1. a shorted capacitor of wurtzite Al0.67Sc0.33N (0001) between Ti-ended TiN(111) electrodes, 8 cation planes thick, ordered alloy with zigzag chains of the rarer cation, rock-salt TiN strained to fit the film, abrupt single-domain model, polarized from bottom to top, with one added H atom in the layer of cation plane 7 from the bottom, one per 55 Å², neutral cell: r2SCAN+rVV10 (remark: not checked against measurements; the electrode is strained by up to 5.6%) formation energy of the added H, relative to H₂ at 0 K, uncorrected 0.86 eV, number of electrons donated by the defect to the bottom electrode's own atoms (Bader analysis) 0.11, defect-to-top-electrode electron transfer (Bader, electrode atoms only) 0.00, Bader charge of the added H 0.35 e